DFT results

| Compound | Symmetry | System | Theory | Remark | Result |
|---|---|---|---|---|---|
| CuAl2 | I4/mcm | O trapped at a vacancy of Al | DFT-r2SCAN | not checked against measurements | log₁₀(N$_{vac}$/N$_{host}$) for a trapped O fraction of 0.5 at T = 100 °C -4.6; log₁₀(N$_{vac}$/N$_{host}$) for a trapped O fraction of 0.5 at T = 400 °C -2.9; log₁₀(N$_{vac}$/N$_{host}$) for a trapped O fraction of 0.5 at T = 800 °C -2.1 |
| chlorine solute at the Σ11[1-10](113) symmetrical tilt grain boundary in face-centered cubic rhodium | - | 0.84 nm² per solute atom | DFT-PBEsol | only its sign in r2SCAN was checked against measurements | Rice-Wang embrittlement energy per solute atom, signed negative for embrittlers and positive for cohesion enhancers, solute not redistributed after cleavage -3.94 eV |
| silicon | - | Sn-vacancy pair (SnSi–VSi), charge -2, atom: Sn with 6 Si at 2.81 Å, part of the defect | r2SCAN ΔSCF | such values missed their lab check, which had only other elements; one k-point can split like atoms by about 0.3 eV | Sn 3d core-level binding energy shift relative to substitutional Sn on the Si site in charge state 0 -0.51 eV; initial-state contribution to the Sn 3d core-level shift relative to substitutional Sn on the Si site in charge state 0 -0.47 eV; final-state contribution to the Sn 3d core-level shift relative to Sn on the Si site in charge state 0 -0.04 eV |
| dissociative electron attachment to gas-phase ZnH yielding H⁻ and Zn | - | - | r2SCAN-D4//ωB97X-D3(BJ) | not checked against measurements | thermodynamic threshold (T = 0 K) 0.41 eV |